When the reaction SiHBr3* → SiHBr2* + Br* on Mo(110) is calculated with optB88-vdW//rev-vdW-DF2 (remark: not checked against measurements), the ΔE$_r$ (each adsorbed species calculated separately) is -2.50 eV.

When the reaction CH3CNHCH* → CH3CNHC* + H* on Ru(0001) is calculated with optB88-vdW//rev-vdW-DF2 (remark: not checked against measurements), the ΔE$_r$ (each adsorbed species calculated separately) is -0.12 eV.